Crystal  Symmetry  System  Method  Remark  Result
ordered Hf0.5Zr0.5O2  Pc  Sc–Ti complex (ScHf–TiHf), polar orthorhombic phase, Hf and Zr in alternate (001) planes, charge 0, spin 1/2, about C1 symmetry, nucleus: Zr with 7 O at 2.02 to 2.29 Å, 2.28 Å from the atom with the most spin  DD-PBE0 on HSE06 geometries  not checked against measurements; a lower, rearranged state exists  ⁹¹Zr nuclear quadrupole coupling constant (NQCC) -36.0 MHz
monoclinic ZrO2  P21/c  Nb on Zr's site next to interstitial F, charge -2, spin 1, about C1 symmetry, nucleus: O with 2 Zr at 2.04 to 2.10 Å, 1 Nb at 2.18 Å and 1 F at 2.30 Å, 2.18 Å from the atom with the most spin  r2SCAN on HSE06 geometries  in a test radical the isotropic part was over 25% off the all-electron value  ¹⁷O Fermi contact term -1.46 MHz; ¹⁷O dipolar hyperfine coupling T (A∥ = a_iso + 2T) 1.22 MHz
a-Al2O3 (7.2 OH/nm²)  -  Ru atom (in a molecule with no bond to the surface; bonded to 10 C) of intact adsorbed (2,4-dimethylpentadienyl)(ethylcyclopentadienyl)ruthenium, at a coverage of 0.90/nm²  PBEsol ΔSCF on r2SCAN+rVV10 geometries  its lab check passed, but had no case like this; one small patch, and a learned potential made the glass; the surface is metastable, as it has a lower form; its calibration, in a metal, may not carry over; less sure for a transition metal in a compound  BE(Ru 3d5/2) relative to E_vac of the surface prior to adsorption (single-line experimental calibration) 285.27 eV
SiCl2SiCl3 adsorbed on Si-terminated IrSi(011) (axes b < a < c) with 10.2 P per nm² adsorbed beforehand  -  cell cross-section 1.57 nm^2  rev-vdW-DF2  the surface itself rearranges; an adsorbed state may be short-lived  nearest-neighbour Si_ads–P_surf distance 2.27 Å; maximum Cl-Si bond length within the adsorbate 2.08 Å; Si–Si bond length in the adsorbate 2.34 Å
surface reaction HCOOH* → HCO* + OH* on the (0001) facet of Ru precovered with 1.3 1,3-CHD nm⁻²  -  1.59 nm² cell, chd: 1,3-cyclohexadiene  r2SCAN+rVV10//rev-vdW-DF2  the same calculation in rev-vdW-DF2 missed its lab check on clean surfaces' barriers; the search may have missed a lower arrangement of the layer; any barrier to entering the layer is left out  transition-state level on the energy profile, with the gas-phase reactant as zero -0.79 eV
the reaction Ta(NH2)(HI)I4* → Ta(NH2)I4* + HI* on N-terminated ε-TaN(10-11)  -  -  RPBE//rev-vdW-DF2  this method puts whole depositions too far uphill  ΔEr (each adsorbed species calculated separately) -2.91 eV
MgO  Fm-3m  B on Mg's site next to Ti on Mg's site, charge +2, spin 1/2, about C1 symmetry, nucleus: O with 5 Mg at 2.09 to 2.14 Å and 1 Ti at 2.15 Å, 2.15 Å from the atom with the most spin  HSE06  -  ¹⁷O Fermi contact term 1.08 MHz; ¹⁷O dipolar hyperfine coupling T (A∥ = a_iso + 2T) -2.49 MHz; oxygen-17 quadrupole coupling constant (QCC) -0.78 MHz; η 0.08; Voronoi spin population of the atom 0.017 electrons; p-orbital spin population in the atom's PAW sphere 0.004 electrons
clean GaAs(110)  -  surface Ga atom (bonded to 3 As, and to C of the adsorbate; 0.1 Å below the adsorbate-free surface's top heavy atom) beside reacted GaEt3 (split into C4H10Ga (on As) and C2H5 (on Ga)), at a coverage of 0.74/nm²  r2SCAN ΔSCF on r2SCAN+rVV10 geometries  its lab check passed, but had no case like this; other products may be lower  Ga 2p3/2 chemical shift referenced to the substrate's own Ga 2p3/2 line -0.41 eV; initial-state contribution to the Ga 2p3/2 core-level shift relative to the substrate peak -0.67 eV; final-state contribution to the Ga 2p3/2 core-level shift relative to the substrate peak 0.26 eV
polar orthorhombic Hf0.5Zr0.5O2 (space group 29) with cation-site Ba at 3.12% and compensating O vacancies on 1.56% of the O sublattice  -  (001) film, -1% biaxial strain, Zr16Hf15BaO63 SQS cell, homogeneous polarization switching with polar and spacer layers interchanged  PBEsol  not checked against measurements  barrier height for polarization switching 68.0 meV per formula unit; energy of the switched state relative to the initial state, with the dopant sites unchanged 30.8 meV per formula unit; Psp (half the switching charge along c) 52.5 μC/cm2
slab model of the monoclinic Hf0.5Zr0.5O2 (-111) surface (P21/c, free-standing, 6 cation layers)  -  Hf and Zr in alternate planes, with 2 H2O taken up on each face, doped with 1 La for Hf and 1 interstitial H per 44 Å² cell, dopants in the second cation layer at the face with the higher vacuum level before doping  LDA on r2SCAN+rVV10 geometries  the same calculation in r2SCAN+rVV10 missed its lab check  dopant segregation energy (mid-film reference, negative when segregation is favored) -0.132 eV per La
co-substituted antipolar Pbca-ZrO2 with Sc at a cation fraction of 3.12% and H at an anion fraction of 1.56%  -  zero stress, one Zr31ScO63H special quasirandom structure (SQS)  HSE06 on r2SCAN+rVV10 geometries  not checked against measurements  calculated energy gap (counting any defect levels) 5.3 eV
Be at an Ni site in a-Ni60Nb40  -  averaged over sites  PBEsol on r2SCAN geometries  not checked against measurements; a learned potential made the glass; only 2 sites gave a value; sites were chosen for an easy hop of the host's atom  energy barrier for hopping into an adjacent Ni vacancy 0.15 eV